DFT results

With HSE06, we obtain for an O vacancy with 2 N in place of 2 O beside it near the interface of amorphous HfO2 on amorphous In2O3 (0.6 Å into the amorphous In2O3 from interface 1) (remark: one site in one model; one charge is only metastable; includes a wider rearrangement of the stack; this method missed its lab check) a (0/-1) charge transition level above the a-In$_{2}$O$_{3}$ VBM of 4.02 eV and a (0/-2) charge transition level above the a-In$_{2}$O$_{3}$ VBM of 3.40 eV.